According to PBEsol, Li-Hf co-doped wurtzite AlN with 8.33% Li and 16.7% Hf on the cation sites (stress-free, one Al₃₆Hf₈Li₄N₄₈ SQS, homogeneous ferroelectric reversal along the path through the layered-hexagonal nonpolar reference) (remark: the same calculation in r2SCAN+rVV10 missed its lab check; real films switch at far lower fields) has an intrinsic coercive field from the path's steepest slope (forward) of 10.8 MV/cm and an intrinsic coercive field from the path's steepest slope (backward) of 12.0 MV/cm.
At the CCSD(T)//ωB97X-D3(BJ) level, the gas-phase dissociative ionization e⁻ + Pt(CO)3 → Pt(CO)2 + CO⁺ + 2 e⁻ (remark: not checked against measurements) shows a thermochemical threshold energy at 0 K of 14.78 eV.
At the optB86b-vdW on r2SCAN geometries level, Mn in an interstitial position in Rh1 Si1 (space group Pnma) (remark: not checked against measurements) shows a solution energy (against bulk Mn) of 2.52 eV.
At the LAK on r2SCAN geometries level, an In atom (bonded to 6 O; to 5 O without the defect; 2.67 Å from the defect) at interstitial H (charge +1; as a hydroxyl; nearest metals Zn at 2.4 Å, In at 2.7 Å, In at 2.7 Å, In at 2.8 Å and Zn at 2.9 Å) in a-InGaZnO (In:Ga:Zn = 2:1:2) (remark: such values missed their lab check, which had only other elements; a learned potential made the glass) shows a quadrupole coupling C_Q of ¹¹⁵In of 195 MHz.